Calculated properties

crystal; space group; case; theory; remark; VBM depth below vacuum [eV]
Bi2InSbS2Te4; Pm, #6; 2D sheet, layer count 2; r2SCAN+D4; doubtful; 5.1
α-Sn; Fd-3m; (110) surface, 4.7 Å film, hydrogen-capped; DFT (LDA); -; 5.1
indium gallium sulfide InGaS2; R3m, #160; 2D sheet, layer count 3; r2SCAN+rVV10; doubtful; 6.6
beta-TaNO; P21/c; (001) surface, 5.1 Å film; SCAN; -; 7.1